First-principles data

α-cristobalite SiO₂(101) surface with 4.9 single silanol groups per nm², band of the O-H stretch of hydrogen-bonded OH bonded to Si (one mode per cell) at the reacting site before the step Zn-O-H* + Hf(NMe2)4 → Zn-O-Hf(NMe2)3* + HNMe2 (earlier: ZnMe2 binds at O-H and loses Me as CH4, then H2O replaces the grafted group's Me with OH, releasing CH4), simulation cell of 1.6 nm² by r2SCAN+rVV10 -> mean length of the stretching bonds 1.002 Å, Cartesian force constant between the bond's two atoms (along the bond) 32.2 eV/Å², hydrogen-bond length from H to O 1.62 Å